orthorhombic Ir-Cu-Pd compound Ir$_{4}$CuPd$_{3}$ (space group Fmm2), fixed Ir$_{4}$CuNi$_{3}$ cell; BEEF-vdW; density of states within about 0.2 eV of the Fermi level 1.071 states/eV per atom
monoclinic InNbS$_{3}$ (indium niobium sulfide) (space group P2$_{1}$/m), fixed AuNbS$_{3}$ cell; r²SCAN+D3(BJ); density of states within about 0.2 eV of the Fermi level 0.305 states/eV per atom
NbCo2B4 (space group Immm), on the lattice of CrCo2B4; PBEsol; density of states within about 0.2 eV of the Fermi level 0.240 states/eV per atom; shear modulus (Hill average) 266.2 GPa; Young's modulus (Hill average) 670.8 GPa; Poisson's ratio (Hill average) 0.260; longitudinal speed of sound in a polycrystal 10.09 km/s; transverse speed of sound in a polycrystal 5.741 km/s
hexagonal Hg$_{2}$WMoN$_{4}$ (mercury tungsten molybdenum nitride) (space group P$\bar{6}$m2); SCAN+rVV10; density of states within about 0.2 eV of the Fermi level 0.388 states/eV per atom
Ta4HfW5 (space group P4/mmm); HSE06; density of states within about 0.2 eV of the Fermi level 0.764 states/eV per atom
hexagonal Re-Ir compound ReIr$_{3}$ (space group P6$_{3}$/mmc); WC (remark: doubtful); density of states within about 0.2 eV of the Fermi level 0.780 states/eV per atom
tetragonal MoPdNi$_{2}$Ge$_{2}$ (molybdenum palladium nickel germanide) (space group P4mm), [110]–[001] shear strain: +5.4%; HSE06; density of states within about 0.2 eV of the Fermi level 0.410 states/eV per atom
monoclinic Sc$_{3}$Se$_{2}$S$_{2}$ (space group C2/m), ε_[010] = +2%, uniaxial; N12; density of states within about 0.2 eV of the Fermi level 0.470 states/eV per atom